Calculated properties

| formula | case | functional | remark | result |
|---|---|---|---|---|
| amorphous In-Zn oxide (In:Zn = 2:1) | In atom (bonded to 6 O; 3.81 Å from the defect) at interstitial H (charge -1; as H on metal; nearest metals Zn at 1.7 Å, In at 1.9 Å, Zn at 2.8 Å, Zn at 3.0 Å and Zn at 3.4 Å) | HSE06 on r2SCAN geometries | such values missed their lab check, which had only other elements; a learned potential made the glass; usually not the lowest form at this charge; includes a lasting rearrangement of the glass | quadrupole coupling constant C_Q of ¹¹⁵In -178 MHz |
| a-In-Ga-O (cation ratio In:Ga = 2:1) | In atom (bonded to 6 O; to 5 O without the defect; 3.45 Å from the defect) at an O vacancy with one H 2.8 Å away (charge -1; as H on metal; the missing O was bonded to 2 In and 2 Ga; the metals nearest to the vacant site are In at 1.8 Å, Ga at 1.9 Å, In at 2.2 Å, Ga at 2.5 Å and Ga at 3.6 Å) | HSE06 on r2SCAN geometries | such values missed their lab check, which had only other elements; a learned potential made the glass; metals trap two of the electrons, and in HSE06 such forms are almost never as stable as charge +1; includes a lasting rearrangement of the glass | quadrupole coupling constant C_Q of ¹¹⁵In -219 MHz |
| amorphous In-Ga oxide (In:Ga = 1:1) | In atom (bonded to 5 O and 1 H; to 5 O without the defect; 2.12 Å from the defect) at interstitial H (charge -1; as H on metal; nearest metals In at 1.8 Å, In at 2.1 Å, In at 3.1 Å, Ga at 3.3 Å and Ga at 3.3 Å) | r2SCAN | such values missed their lab check, which had only other elements; a learned potential made the glass; usually not the lowest form at this charge; includes a lasting rearrangement of the glass | quadrupole coupling constant C_Q of ¹¹⁵In -246 MHz; asymmetry parameter η of the electric field gradient tensor 0.89 |
| amorphous In-Ga-Zn-O (In:Ga:Zn = 3:2:1) | In atom (bonded to 5 O and 1 H; to 6 O without the defect; 2.23 Å from the defect) at interstitial H (charge -1; as H on metal; nearest metals In at 1.8 Å, In at 2.2 Å, Ga at 3.0 Å, Zn at 3.6 Å and In at 3.7 Å) | r2SCAN | such values missed their lab check, which had only other elements; a learned potential made the glass; usually not the lowest form at this charge; includes a lasting rearrangement of the glass | quadrupole coupling constant C_Q of ¹¹⁵In -233 MHz; asymmetry parameter η of the electric field gradient tensor 0.30 |